P63/mmc Ti3Al(10-10) on P63/mmc BN(0001), fit 2 / r2SCAN+rVV10 with HSE06 band edges (remark: this method failed a lab check: a barrier's change between two metals on one substrate) / electron barrier: 1.81 eV / hole barrier: 3.71 eV
LaRu2(100) (Fd-3m) contact on LiF(100) (Fm-3m) / r2SCAN+rVV10 with HSE06 band edges (remark: this method failed a lab check: a barrier's change between two metals on one substrate) / electron barrier: 5.03 eV / hole barrier: 6.82 eV
Pb(111) contact to 1L BiOI / r2SCAN+rVV10 with HSE06 band edges (remark: this method failed a lab check: a barrier's change between two contacts, against spectra) / electron barrier: -0.470 eV / hole barrier: 2.53 eV
MgB2(10-10) (P6/mmm) contact on CuInSe2(101) (I-42d) / r2SCAN+rVV10 with HSE06 band edges (remark: this method failed a lab check: a barrier's change between two metals on one substrate) / electron barrier: 0.0319 eV / hole barrier: 0.710 eV
NbC(100) (Fm-3m) contact on BeTe(110) (F-43m) / r2SCAN+rVV10 with HSE06 band edges (remark: this method failed a lab check: a barrier's change between two metals on one substrate) / electron barrier: 2.37 eV / hole barrier: 0.0182 eV
monolayer GeSe on PdTe2 / r2SCAN+rVV10 with HSE06 band edges (remark: this method failed a lab check: a barrier's change between two contacts, against spectra) / electron barrier: 1.28 eV / hole barrier: 0.591 eV
NiB(010) (Cmcm) contact on ZnF2(110) (P42/mnm) / r2SCAN+rVV10 with HSE06 band edges (remark: this method failed a lab check: a barrier's change between two metals on one substrate) / electron barrier: 1.14 eV / hole barrier: 5.01 eV
Tm(10-10) (P63/mmc) contact on ScF3(100) (Pm-3m) / r2SCAN+rVV10 with HSE06 band edges (remark: this method failed a lab check: a barrier's change between two metals on one substrate; 4f levels left out) / electron barrier: 1.23 eV / hole barrier: 7.56 eV
P6/mmm VB2(10-12) on Fm-3m Li3Sb(100), fit 3 / r2SCAN+rVV10 with HSE06 band edges (remark: this method failed a lab check: a barrier's change between two metals on one substrate) / electron barrier: 0.565 eV / hole barrier: 0.463 eV
Ccce AuSn4(010) on Fm-3m NaBr(100) / r2SCAN+rVV10 with HSE06 band edges (remark: this method failed a lab check: a barrier's change between two metals on one substrate) / electron barrier: 2.54 eV / hole barrier: 2.80 eV
Hf3AlN(001) (Cmcm) contact on GaN(0001)A (P63mc), lattice match 3 / r2SCAN+rVV10 with HSE06 band edges (remark: this method failed a lab check: a barrier's change between two metals on one substrate) / electron barrier: 0.899 eV / hole barrier: 2.30 eV
Pd4Se(100) (P-421c) contact on SnO2(100) (P42/mnm) / r2SCAN+rVV10 with HSE06 band edges (remark: this method failed a lab check: a barrier's change between two metals on one substrate) / electron barrier: 0.0974 eV / hole barrier: 2.76 eV
In deposited on InAs(110) / r2SCAN with HSE06 band edges (remark: this method failed a lab check: a barrier's change between two contacts on one III–V crystal; this method failed a lab check: a barrier's change between two nitrides or other such compounds on Si or Ge) / electron barrier: -0.298 eV / hole barrier: 0.547 eV
Sc5Si3 deposited on Ge(110) / r2SCAN with HSE06 band edges / electron barrier: 0.434 eV / hole barrier: 0.219 eV
Fm-3m Au(100) on F-43m CdSe(100), fit 3 / r2SCAN+rVV10 with HSE06 band edges (remark: this method failed a lab check: a barrier's change between two metals on one substrate) / electron barrier: 0.360 eV / hole barrier: 1.03 eV [experiment: Au on CdSe: Schottky barrier for electrons = 0.49 eV (vacuum-cleaved, photoresponse)]
GaN covered by amorphous Si0.9B0.1O1.95 / r2SCAN with hybrid band edges (remark: a learned potential made the glass; this method failed a lab check: barrier for electrons) / electron barrier: 4.05 eV
Fm-3m Co2MnSi(110) on Pm-3m KZnF3(110) / r2SCAN+rVV10 with HSE06 band edges (remark: this method failed a lab check: a barrier's change between two metals on one substrate) / electron barrier: 1.59 eV / hole barrier: 4.79 eV
Ti3Al(10-10) (P63/mmc) contact on BaSb2O6(11-20) (P-31m) / r2SCAN+rVV10 with HSE06 band edges (remark: this method failed a lab check: a barrier's change between two metals on one substrate) / electron barrier: 0.557 eV / hole barrier: 4.31 eV
Im-3m W(110) on I41/amd TaBO4(110) / r2SCAN+rVV10 with HSE06 band edges (remark: this method failed a lab check: a barrier's change between two metals on one substrate) / electron barrier: 1.11 eV / hole barrier: 4.18 eV
MoP(0001) (P-6m2) contact on Al2O3(0001) (R-3c), lattice match 2 / r2SCAN+rVV10 with HSE06 band edges (remark: this method failed a lab check: a barrier's change between two metals on one substrate) / electron barrier: 4.13 eV / hole barrier: 4.06 eV
LaSi deposited on SiGe(110) / r2SCAN with HSE06 band edges / electron barrier: 0.537 eV / hole barrier: 0.497 eV
Tl deposited on AlGaSb2(001) / r2SCAN with HSE06 band edges (remark: this method failed a lab check: a barrier's change between two contacts on one III–V crystal; this method failed a lab check: a barrier's change between two nitrides or other such compounds on Si or Ge) / electron barrier: 0.653 eV / hole barrier: 0.195 eV
YP(100) (Fm-3m) contact on InN(10-10) (P63mc) / r2SCAN+rVV10 with HSE06 band edges (remark: this method failed a lab check: a barrier's change between two metals on one substrate) / electron barrier: -0.569 eV / hole barrier: 1.25 eV
NbC deposited on InAs(001) / r2SCAN with HSE06 band edges (remark: this method failed a lab check: a barrier's change between two contacts on one III–V crystal; this method failed a lab check: a barrier's change between two nitrides or other such compounds on Si or Ge) / electron barrier: -0.356 eV / hole barrier: 0.605 eV
EuSi2 deposited on Si(001) / r2SCAN with HSE06 band edges / electron barrier: 0.505 eV / hole barrier: 0.614 eV
In(110) (I4/mmm) contact on Al2Ge2O7(110) (C2/c) / r2SCAN+rVV10 with HSE06 band edges (remark: this method failed a lab check: a barrier's change between two metals on one substrate) / electron barrier: 1.47 eV / hole barrier: 4.18 eV
AuSn4(001) (Ccce) contact on La2O3(0001) (P-3m1) / r2SCAN+rVV10 with HSE06 band edges (remark: this method failed a lab check: a barrier's change between two metals on one substrate) / electron barrier: 2.39 eV / hole barrier: 2.88 eV
Pnma CoB(210) on Pnma CaSnO3(010) / r2SCAN+rVV10 with HSE06 band edges (remark: this method failed a lab check: a barrier's change between two metals on one substrate) / electron barrier: 1.40 eV / hole barrier: 2.81 eV
4H-SiC covered by amorphous La0.9Y0.1O1.09N0.27 / r2SCAN with hybrid band edges (remark: a learned potential made the glass; this method failed a lab check: barrier for electrons) / electron barrier: -0.0890 eV
TiC(100) (Fm-3m) contact on KCl(100) (Fm-3m) / r2SCAN+rVV10 with HSE06 band edges (remark: this method failed a lab check: a barrier's change between two metals on one substrate) / electron barrier: 2.88 eV / hole barrier: 3.72 eV
Pt(111) (Fm-3m) contact on ZnWO4(010) (P2/c) / r2SCAN+rVV10 with HSE06 band edges (remark: this method failed a lab check: a barrier's change between two metals on one substrate) / electron barrier: 1.19 eV / hole barrier: 3.16 eV
YSb(100) (Fm-3m) contact on KCl(100) (Fm-3m) / r2SCAN+rVV10 with HSE06 band edges (remark: this method failed a lab check: a barrier's change between two metals on one substrate) / electron barrier: 1.19 eV / hole barrier: 5.40 eV